First-principles data

Within DD-r2SCAN, a defect pair of a Cl atom occupying a C lattice site and a C-on-Si antisite in 4H-CSi (in its lowest form at each charge) (remark: not checked against measurements) is found to have a relaxation volume (charge state +1, electron reservoir at the VBM) of 1.5 Å^3, a relaxation volume for q = +1, E_F at the CBM of 2.0 Å^3, a formation energy shift per percent of tensile biaxial (001) strain, q = +1, at E_F = E_V of -132 meV/%, a minimum ∂E_form/∂ε over orientations, uniaxial tension along [100] with lateral relaxation, charge state +1, Fermi level at E_v of -96 meV/% and a maximum strain derivative of the defect formation energy over orientations, uniaxial tension along [100], charge state +1, Fermi level at the VBM of 35 meV/%.

Within PBEsol ΔSCF on r2SCAN+rVV10 geometries, a surface Al atom (bonded to 3 O, and to S of the adsorbate; 0.2 Å below the adsorbate-free surface's top heavy atom) beside intact adsorbed EtSH on clean surface of Al2O3 in the amorphous phase (coverage 0.90 per nm²) (remark: its lab check passed, but had no case like this; one small patch, and a learned potential made the glass; its calibration, in a metal, may not carry over; at best metastable, as a reacted form is lower) is found to have an E_B(Al 2p3/2) (adsorbate-free surface E_vac = 0, calibrated to one experimental line) of 79.16 eV.